DFT results

Crystal; Space group; Case; Method; Workfunction [eV]; measured
MoSi2-type Au2Al; I4/mmm; (101) surface, 12.4 Å film; r2SCAN+SOC; 4.75; -
(100) Ti2Pt2Pd surface; P4/mbm, no. 127; film thickness 3.6 Å; rMS-RPBEl; 4.42; -
(111) Ni8N surface; Fm-3m, no. 225; film thickness 8.2 Å; r²SCAN; 5.13; -
(11-20) Sc4Ag2CuAl surface; R-3m, no. 166; film thickness 7.1 Å; PBEsol; 3.78; -
(11-20) SrNiAl2 surface; R3m, no. 160; film thickness 4.2 Å; r2SCAN+rVV10; 3.66; -
(110) Sc4ZrRu5 surface; P4/mmm, no. 123; film thickness 4.5 Å; r2SCAN+SOC; 3.90; -
(100) Ta4MoC4 surface; I4/m, no. 87; film thickness 10.4 Å; r²SCAN; 3.59; -
Co2AsTe2; P63/mmc, no. 194; two-dimensional (2D) nanosheet, number of layers: 2; vdW-DF3-opt2; 4.84; -
(010) NbPtSi surface; Pnma, no. 62; film thickness 7.6 Å; PBEsol; 4.68; -
(11-20) MnNi3Ga2 surface; P-3m1, no. 164; film thickness 8.1 Å; PBEsol; 4.84; -
LaRhP; I41md; (110) surface, 4.3 Å film; r²SCAN; 2.88; -
titanium (Ti); R-3m, no. 166; (11-20)-oriented surface, film thickness 7.2 Å; HSE12s; 3.36; Ti (hcp, P63/mmc): work function = 4.33 eV
Sc4ZrN4; I4/m; (100) surface, 10.7 Å film; r²SCAN; 2.42; -
(101) Ti5RhPd4 surface; P4/mmm, no. 123; film thickness 8.4 Å; PBEsol; 4.04; -
ScPdGa; -; (001) film, about 8 Å thick, with Al for the outermost Ga; HSE06; 4.24; -
(100) LaPdGeN surface; P4/nmm, no. 129; film thickness 5.9 Å; r2SCAN+SOC; 3.00; -
(001) Ti5Nb2 surface; C2/c, no. 15; film thickness 13.4 Å; r²SCAN; 3.46; -
(110) Fe2Al surface; I4/mmm, no. 139; film thickness 10.1 Å; PBEsol; 4.91; -
(101) CaLa2Cu2O6 surface; I4/mmm, no. 139; film thickness 3.7 Å; HSE06; 4.97; -
(10-10) TaWN surface; P31m, no. 157; film thickness 13.5 Å; r²SCAN; 4.25; -
(110) ZrTi2Ru3 surface; P4/mmm, no. 123; film thickness 4.4 Å; GAM; 4.05; -
(100) Nb4WGe3 surface; I4/mcm, no. 140; film thickness 10.0 Å; vdW-DF2; 4.55; -
Ta2Ni5; Ibam; (110) surface, 11.0 Å film; LDA; 4.73; -
LiNbIrAl; F-43m; (110) surface, 4.3 Å film; r²SCAN; 3.81; -